Computed values

DFT (r2SCAN) run on Ba2PdSn (Pmmn), (001) surface finished: work function Φ = 1.86 eV
DFT (r2SCAN) run on MnTi2O6 (Cmmm), neutral O vacancy finished: ΔM_tot per vacancy = 0.00 μB
DFT (r2SCAN) run on Na2CdGeO4 (Pc) finished: formation energy per atom = -1.77 eV atom⁻¹
DFT (r2SCAN) run on Ta6Ru6AsTe23 (Cm) finished: formation energy with respect to competing phases = 24 meV atom⁻¹, density of states at the Fermi level = 0.16 per eV per atom
r2SCAN+rVV10 run on SrSnN2 (R-3m) finished: formation energy per atom = -0.51 eV atom⁻¹
DFT (r2SCAN) run on nickel nitride (Ni3N) (Cmmm) finished: cell volume per atom = 9.8 Å³/atom
DFT (r2SCAN) run on Fe2MnAl (I4/mmm) finished: cell volume per atom = 12.6 Å³/atom
HSE06+MBD-FI (on r2SCAN+rVV10's structures) run on Tl2NbSe2 (R3m), scheme: MBD-FI, parts: layers finished: exfoliation energy E_exf from HSE06 with the MBD-FI dispersion correction = 23.8 meV Å⁻²
r2SCAN+rVV10 run on FeZr3Ru2Te3 (Imm2) finished: bulk modulus K = 153 GPa
DFT (PBEsol) run on TaMo2Ga (P4/nmm) finished: mass density = 11.70 g/cc, formation energy with respect to competing phases = 146 meV atom⁻¹, density of states at the Fermi level = 1.05 per eV per atom
hybrid DFT (HSE06) run on NaAgAu2Ti2O6 (C2/m) finished: calculated direct band gap = 2.04 eV, calculated band gap with SOC = 1.88 eV
DFT (r2SCAN) run on Ba5LaTh25P32 (P2/m) finished: formation energy per atom = -1.65 eV atom⁻¹